[PBEsol + defect scattering theory] Ni5Al3 (Cmmm), off-center O on the Ni site, Ni at 4h, with b > a (remark: not checked against measurements): average residual resistivity per at.% over crystal directions, dilute limit = 29.1 μΩ cm per at.%
[HSE06 (partly with r2SCAN force constants) + T-matrix and Boltzmann transport] BN (F-43m), interstitial P atom, q = +1, defect density 1×10²⁰ cm⁻³, without phonon-carrier scattering (remark: the same calculation in r2SCAN missed its lab check on dopants that give free carriers; the defect's scattering is probably a little low): thermal conductivity (lattice part, 200 K) = 388 W/(m·K), thermal conductivity (lattice part, 400 K) = 236 W/(m·K), thermal conductivity (lattice part, 600 K) = 211 W/(m·K)
[r²SCAN] alpha-Al2O3 (R-3c), interstitial O, charge +1, C1 symmetry, atom: the defect's O, with 1 O and 1 Al as neighbours: valence angle ∠(O–O–Al) = 109 deg
[HSE06-D3(BJ)//r2SCAN+rVV10] hydrogen-terminated 4H-SiC (000-1) with bilayer-height steps, reaction CH4(g) + H* → CH3* + H2(g) (exchange with a surface group; the two bonds swap partners) at a surface Si atom at a step's edge, 2.62 nm² slab cell (remark: not checked against measurements): reactant adsorption energy (negative if bound) = -0.19 eV, energy change on going from the separated reactants to the separated products = 0.37 eV, reaction energy from separated reactants to adsorbed products, before desorption = 0.31 eV, E_des of the gaseous product = 0.07 eV
[ωB97M-V//ωB97X-D3(BJ)] gaseous Hf(vinyl)(OMe)3, name: trimethoxo(vinyl)hafnium: C 2p weight in the hole orbital created by vertical ionization = 57 %, H 1s weight in the hole orbital created by vertical ionization = 16 %, Hf 5d weight in the hole orbital created by vertical ionization = 8 %, O 2p weight in the hole orbital created by vertical ionization = 5 %, C 2s weight in the hole orbital created by vertical ionization = 5 %, Hf 6s weight in the hole orbital created by vertical ionization = 4 %
[HSE06] wurtzite AlN with Dy on 25% of the cation sites, stress-free, one quasi-random Al36Dy12N48 cell: static dielectric constant in the c-plane, strain-clamped = 9.62, κ_33 (static, fixed strain) = 12.22
[TASK] interstitial H near the interface of Al2O3 on GaN(0001), 0.6 Å into the amorphous Al2O3 from interface 1, the Ga face, (0001), of GaN against Al2O3, bonded to 1 O at charge +1, bonded to 1 Al at charge -1 (remark: one site in one model; its depth differs with its charge; the same calculation in HSE06 missed its lab check): +1/-1 trap level above the GaN valence band edge = 2.50 eV
[rev-vdW-DF2] Si(100)-(2×1) with the dangling bond of each dimer atom saturated by H, band of the symmetric Si-O stretch of O bonded to C and Si (mixed with the Si-C stretch of CH2 bonded to C and Si; one mode per cell) at the reacting site after the step Si-H* + Si(nPr)(OMe)3 → Si-Si(nPr)(OMe)2* + MeOH, lateral cell size 1.2 nm² (remark: the product may have lower forms): harmonic vibrational wavenumber ν̃ = 736 1/cm